{"compound": "magnesium at the asymmetric Σ9 (111)/(-1-15)[1-10] tilt boundary in face-centered cubic copper", "system": "solute replacing Cu at 3.2 Å from the GB plane, coverage of 1 atom per 1.00 nm²", "method": "DFT (r2SCAN)", "remark": "this method missed its lab check", "segregation energy from substitutional solution in bulk copper (negative when the solute is bound) [eV]": -0.30}